Calculated properties

B2GP-PLYP-D3(BJ)//ωB97X-D3(BJ) predicts that the gas-phase dissociative electron attachment e⁻ + InCl2(SMe) → InCl(SMe) + Cl⁻ (remark: not checked against measurements) has a thermochemical threshold energy at 0 K of 0.20 eV.
ωB97M-V//ωB97X-D3(BJ) predicts that the electron-induced loss of a singly charged fluorine cation from gas-phase PbF4 leaving neutral PbF3 and 2 free electrons (remark: not checked against measurements) has a thermochemical threshold energy at 0 K of 20.48 eV.